RbZnBe3F9 (No. 188), excess electron self-trapped as a small polaron / DFT-r2SCAN / polaron stabilization energy: 0.97 eV / level position below the CBM: 3.73 eV / strain energy of the distorted lattice: 2.76 eV / migration barrier: 0.83 eV
tetragonal YOF, small hole polaron / DFT-r2SCAN / polaron stabilization energy: 0.90 eV / level energy relative to the VBM (E − E_VBM): 2.54 eV / strain energy of the distorted lattice: 1.64 eV / migration barrier: 0.06 eV
PtP2O6 (No. 53), small hole polaron / DFT-r2SCAN / polaron stabilization energy: 0.35 eV / level energy relative to the VBM (E − E_VBM): 0.95 eV / strain energy of the distorted lattice: 0.60 eV / migration barrier: 0.10 eV
SrCa2Te3 (No. 71), excess electron self-trapped as a small polaron / r2SCAN+rVV10 (remark: no self-trapped carrier was found) / polaron stabilization energy: 0.00 eV
BaY4Si5O17 (No. 11), excess electron self-trapped as a small polaron / DFT-r2SCAN / polaron stabilization energy: 0.44 eV / level position below the CBM: 1.80 eV / strain energy of the distorted lattice: 1.36 eV
SiO2 (No. 20), small hole polaron / DFT-r2SCAN / polaron stabilization energy: 0.66 eV / level energy relative to the VBM (E − E_VBM): 2.00 eV / strain energy of the distorted lattice: 1.34 eV
BaZr2F10 (No. 15), excess electron self-trapped as a small polaron / DFT-r2SCAN / polaron stabilization energy: 1.10 eV / level position below the CBM: 2.54 eV / strain energy of the distorted lattice: 1.44 eV / migration barrier: 0.30 eV
Mg2Pt3O8 (No. 12), small hole polaron / DFT-r2SCAN (remark: no self-trapped carrier was found) / polaron stabilization energy: 0.00 eV